Simulation summary

| Compound | Space group | Case | Functional | Result |
|---|---|---|---|---|
| B20 CoSi | No. 198 | - | GFN1-xTB (tight binding) | lowest optical phonon at the zone centre (negative if imaginary) 165.5 cm⁻¹ |
| InGaSeTe | R3m | - | PBE+D3(BJ) | lowest optical phonon at the zone centre (negative if imaginary) 43.05 cm⁻¹ |
| wurtzite MgTe | - | +2.4% (11-20) biaxial strain | DFT-PBE | lowest optical phonon at the zone centre (negative if imaginary) 40.60 cm⁻¹; mean electronic relative permittivity 5.500; long-wavelength refractive index (mean over directions) 2.345 |
| HfSe2 | - | sheet, +2.4% uniaxial strain in its plane, at right angles to a shortest lattice vector | MACE-MPA-0 (machine-learned potential) | lowest optical phonon at the zone centre (negative if imaginary) 103.5 cm⁻¹ |
| HgCdSe2 | P3m1 | - | rev-vdW-DF2 | lowest optical phonon at the zone centre (negative if imaginary) 23.86 cm⁻¹ |
| AgInCl4 | C2/m | - | PBE+D3(BJ) | lowest optical phonon at the zone centre (negative if imaginary) 33.85 cm⁻¹; mean electronic relative permittivity 3.605; long-wavelength refractive index (mean over directions) 1.899 |
| rhombohedral Zn2STe | No. 160 | +1.6% biaxial (0001) strain at constant perpendicular cell length | PET-OMAD-S (machine-learned potential) | lowest optical phonon at the zone centre (negative if imaginary) 51.70 cm⁻¹ |
| Ag5AuSn2 | Pmm2 | - | DFT-PBE | lowest optical phonon at the zone centre (negative if imaginary) 47.91 cm⁻¹ |
| Y2PdO4 | I4/mmm | - | MACE-MPA-0 (machine-learned potential) | lowest optical phonon at the zone centre (negative if imaginary) -119.2 cm⁻¹ |
| monoclinic Co4Ag | No. 5 | - | EAM (force field) | lowest optical phonon at the zone centre (negative if imaginary) 60.99 cm⁻¹ |
| B1 ZrN | - | +3% (110) biaxial strain | DFT (r2SCAN) | lowest optical phonon at the zone centre (negative if imaginary) 407.1 cm⁻¹ |
| tetragonal CdO | No. 136 | - | PET-OMAD-S (machine-learned potential) | lowest optical phonon at the zone centre (negative if imaginary) 29.63 cm⁻¹ |
| AlInAsSb | Pmm2 | - | MACE-MPA-0 (machine-learned potential) | lowest optical phonon at the zone centre (negative if imaginary) 58.63 cm⁻¹ |
| InGaAs2 | P3m1 | on the lattice of InGaSb2 | DFT (r2SCAN) | lowest optical phonon at the zone centre (negative if imaginary) 57.46 cm⁻¹ |
| LiCaSb | P4/nmm | +2% biaxial strain in the (001) plane | WC | lowest optical phonon at the zone centre (negative if imaginary) 79.86 cm⁻¹ |
| MgCdI4 | - | sheet | DFT (r2SCAN) | lowest optical phonon at the zone centre (negative if imaginary) 50.37 cm⁻¹ |